Computed values

| formula | symmetry | system | functional | V/N [Å^3/atom] |
|---|---|---|---|---|
| VWIr4 | P2/m | 1 + 1 superlattice | DFT (PBEsol) | 14.1 |
| Ta3Fe | Cmcm | - | r2SCAN meta-GGA | 16.0 |
| orthorhombic NbNiPt | Pmmn | superlattice with 2/2 periodicity | SevenNet-0 (machine-learned potential) | 14.7 |
| tetragonal B2MoRe | I-4m2 | superlattice with 1/1 periodicity | DFT (PBEsol) | 10.0 |